First-principles data

| compound | symmetry | case | theory | remark | result |
|---|---|---|---|---|---|
| Sc2Ca2O5 | P4/mmm | - | BLYP | - | lowest optical phonon at the zone centre (negative if imaginary) -138.8 cm⁻¹; mean electronic relative permittivity 4.289; long-wavelength refractive index (mean over directions) 2.071; birefringence (extraordinary less ordinary index) -0.073 |
| CuPdScGe2 | I-4m2 | - | HSE06 | - | volume 16 Å³/atom |
| cubic double perovskite BiLuBa2O6 | - | - | r²SCAN | - | volume 16 Å³/atom |
| VYOSe2 | C2/m | at 5 GPa | HISS | - | largest spin moment on one atom 1.909 μB |
| V2ZrSrO8 | P-3m1 | - | r2SCAN0 | - | computed smallest direct gap 5.772 eV |
| MgCa2TeO6 | C2/m | - | MACE-MPA-0+D3(BJ) (machine-learned potential) | without LO-TO splitting | highest zone-center phonon frequency 741 cm-1 |
| ordered Mg0.5Cd0.5O | R3m | - | HSE06 | doubtful: it includes the strain energy of another functional's geometry | energy relative to the R-3m structure 60.78 meV/atom |
| Al2NP | Pmn2_1 | -2% equibiaxial strain in (001) | AM05 | - | computed band gap 0.2 eV |